Calculated properties

compound; case; theory; remark; result
*HCOOH → *COOH + *H on CH2CHCH2*-precovered Rh(211), 2.8 CH2CHCH2* nm⁻²; periodic surface cell of 1.07 square nanometres; r2SCAN+rVV10//rev-vdW-DF2; "the same calculation in rev-vdW-DF2 missed its lab check on clean surfaces' barriers; the layer rearranges into a higher form than its reference, and a lower one may exist; any barrier to entering the layer is left out; the slab's lower magnetic state isn't used"; apparent activation energy relative to the gas-phase reactant -0.57 eV
surface reaction Si2H6_ads → SiH3SiH2_ads + H_ads on Mo(321) with 10.8 × 10¹⁴ cm⁻² of preadsorbed F; periodic surface cell of 1.11 square nanometres; optB88-vdW//rev-vdW-DF2; "the same calculation in rev-vdW-DF2 missed its lab check on clean surfaces' barriers; the saddle is mainly another motion than the bond's breaking"; apparent activation energy relative to the gas-phase reactant -0.85 eV
reaction Sc(acac)3* → Sc(CH3C(O)CHC(CH2)O)(acac)2* + H* on Al/Sc-terminated Al3Sc(111) precovered with 2.5 CH3CH(CH2)CH3 per nm²; 2.03 nm² cell, acac: acetylacetonate; RPBE//rev-vdW-DF2; -; apparent activation energy relative to the gas-phase reactant 3.88 eV
CH3CH(CH3)OH* → CH3CH(CH2)OH* + H* on Ru(0001) precovered with 1.3 cod nm⁻²; 1.59 nm² cell, cod: 1,5-cyclooctadiene; r2SCAN+rVV10//rev-vdW-DF2; "the same calculation in rev-vdW-DF2 missed its lab check on clean surfaces' barriers; any barrier to entering the layer is left out"; apparent activation energy relative to the gas-phase reactant -0.20 eV
reaction Ti(N(CH3)2)2Cl2* → Ti(CH3NCH2)(N(CH3)2)Cl2* + H* on Si-terminated C54-TiSi2(111) precovered with 17.6 Ti per nm²; periodic surface cell of 1.36 square nanometres; rev-vdW-DF2; this method missed its lab check on clean surfaces' barriers; "apparent activation energy relative to the gas-phase reactant -4.20 eV; transition-state energy relative to that on the clean surface, both referenced to the gas phase -3.69 eV"
reaction Cu(Me-amd)* → Cu* + Me-amd* on Al-terminated θ-CuAl2(001) precovered with 16.4 H per nm²; 1.46 nm² cell, Me-amd: N,N'-dimethylacetamidinate; rev-vdW-DF2; "this method missed its lab check on clean surfaces' barriers; the saddle has no imaginary mode on a rigid slab; the surface itself rearranges; the layer rearranges into a higher form than its reference, and a lower one may exist; the search may have missed a lower arrangement of the layer; may include a further rebuilding of the surface"; apparent activation energy relative to the gas-phase reactant -4.15 eV
elementary step HI* + * → H* + I* on Ir(111) with 5.8 I/nm² pre-adsorbed; periodic surface cell of 1.03 square nanometres; RPBE//rev-vdW-DF2; any barrier to entering the layer is left out; apparent activation energy relative to the gas-phase reactant 0.15 eV
Si3H8* → SiH3SiH2SiH2* + H* on the Si-terminated CoSi2(111) surface with 0.7 iPr-DAD/nm² preadsorbed; 1.49 nm² cell, iPr-dad: 1,4-diisopropyl-1,4-diazabutadiene; RPBE//rev-vdW-DF2; -; apparent activation energy relative to the gas-phase reactant 0.93 eV
Si3H8(a) → SiH3SiH2(a) + SiH3(a) on Si-terminated TaSi2(10-12) with 3.9 adsorbed N(CH3)2 per nm²; periodic surface cell of 1.53 square nanometres; RPBE//rev-vdW-DF2; "the surface itself rearranges; the layer rearranges into a higher form than its reference, and a lower one may exist; only an estimate, as no saddle converged"; apparent activation energy relative to the gas-phase reactant 2.64 eV